* ordered HfS1.5Se0.5 in P3m1: MACE-MPA-0+D3(BJ) (machine-learned potential) lowest optical phonon at the zone centre (negative if imaginary) 21.97 cm⁻¹
* SnSb2Te4, 2D form, -1.2% biaxial strain in its plane: PET-OMAD-S (machine-learned potential) lowest optical phonon at the zone centre (negative if imaginary) 30.42 cm⁻¹
* SnBi in I-4m2: PBEsol lowest optical phonon at the zone centre (negative if imaginary) 41.47 cm⁻¹
* CV2 in P-3m1: r2SCAN lowest optical phonon at the zone centre (negative if imaginary) 217.1 cm⁻¹
* ferroelectric LiTaO3: PBEsol lowest optical phonon at the zone centre (negative if imaginary) 141.0 cm⁻¹, mean electronic relative permittivity 5.189 [lab value: electronic permittivity = 4.497 (single crystal, in the basal plane, 300 K, polarized infrared reflectivity)]
* SrHfP2 in R-3m, at 2 GPa: revPBE lowest optical phonon at the zone centre (negative if imaginary) 102.4 cm⁻¹
* MoAg in P2_1/m: PBEsol lowest optical phonon at the zone centre (negative if imaginary) 98.14 cm⁻¹
* AlPS2Te2 in C2: PET-OMAD-S+D3(BJ) (machine-learned potential) lowest optical phonon at the zone centre (negative if imaginary) 28.89 cm⁻¹
* ReNiGe in F-43m: PBEsol (remark: doubtful: differences from other cells or methods may come from unequal k-meshes, smearings or other settings) lowest optical phonon at the zone centre (negative if imaginary) 155.6 cm⁻¹
* Ba2ZrSnO6 in P4/mmm, +0.5% biaxial strain in the (001) plane: PET-OMat-S+D3(BJ) (machine-learned potential) lowest optical phonon at the zone centre (negative if imaginary) 85.98 cm⁻¹
* CsCl-type CsAu in Pm-3m, +2% uniaxial strain along [110], other dimensions held: PBE lowest optical phonon at the zone centre (negative if imaginary) 42.10 cm⁻¹, mean electronic relative permittivity 4.862
* HfMoN2 in P-6m2, -2% biaxial strain in the (0001) plane: r2SCAN lowest optical phonon at the zone centre (negative if imaginary) 115.3 cm⁻¹
* MnPdPtNi9 in P4mm: MACE-MPA-0 (machine-learned potential) lowest optical phonon at the zone centre (negative if imaginary) 86.99 cm⁻¹
* CaBe2CS in P3m1: SevenNet-l3i5 (machine-learned potential) lowest optical phonon at the zone centre (negative if imaginary) 165.8 cm⁻¹
* LiPdGa2 in Fm-3m, at 15 GPa: r2SCAN lowest optical phonon at the zone centre (negative if imaginary) 186.1 cm⁻¹
* Li2NbBiO6 in R3: SevenNet-0 (machine-learned potential) lowest optical phonon at the zone centre (negative if imaginary) 99.81 cm⁻¹
* BaFe2TiO6 in P4/mmm: rigid-ion Morse (force field) lowest optical phonon at the zone centre (negative if imaginary) -257.6 cm⁻¹
* Ba2CaTi3O9 in P4/mmm: rigid-ion Morse (force field) lowest optical phonon at the zone centre (negative if imaginary) 92.52 cm⁻¹
* W2MoSi6 in C222, +3% biaxial strain in the (001) plane: PBE lowest optical phonon at the zone centre (negative if imaginary) 140.0 cm⁻¹
* HfSiO4 in F-43m: PBE lowest optical phonon at the zone centre (negative if imaginary) 44.74 cm⁻¹
* Li2CrF6 in P4_2/mnm: PET-OMat-S (machine-learned potential) lowest optical phonon at the zone centre (negative if imaginary) 67.68 cm⁻¹
* KSbP2 in Fd-3m: PBEsol lowest optical phonon at the zone centre (negative if imaginary) -145.0 cm⁻¹
* cubic SrTiO3 in Pm-3m: WC lowest optical phonon at the zone centre (negative if imaginary) 34.19 cm⁻¹
* In2AlP3 in P3m1, +2% biaxial strain in the (11-20) plane: PBE lowest optical phonon at the zone centre (negative if imaginary) 51.32 cm⁻¹
* Hf2Zr2CN3 in R-3m: PET-OMat-S (machine-learned potential) lowest optical phonon at the zone centre (negative if imaginary) 94.53 cm⁻¹
* W2SSeTe2 in P3m1, -3% biaxial strain in the (0001) plane: rev-vdW-DF2 lowest optical phonon at the zone centre (negative if imaginary) 23.41 cm⁻¹
* VS2, sheet: PET-OMat-S (machine-learned potential) lowest optical phonon at the zone centre (negative if imaginary) 205.3 cm⁻¹
* SnZrGe2 in P3m1: PET-OMAD-S (machine-learned potential) lowest optical phonon at the zone centre (negative if imaginary) 111.9 cm⁻¹
* Zr2Ti3N5 in C2/m: MACE-MPA-0 (machine-learned potential) lowest optical phonon at the zone centre (negative if imaginary) 114.2 cm⁻¹
* BP in R-3m: PBE lowest optical phonon at the zone centre (negative if imaginary) 202.3 cm⁻¹, mean electronic relative permittivity 9.821 [lab value: BP (F-43m): electronic permittivity = 7.8 (300 K)]
* Sr2ZrRuO6 in C2/m: MACE-MPA-0 (machine-learned potential) lowest optical phonon at the zone centre (negative if imaginary) 60.38 cm⁻¹
* Si5C4Ge in P3m1: GFN1-xTB (tight binding) lowest optical phonon at the zone centre (negative if imaginary) 52.92 cm⁻¹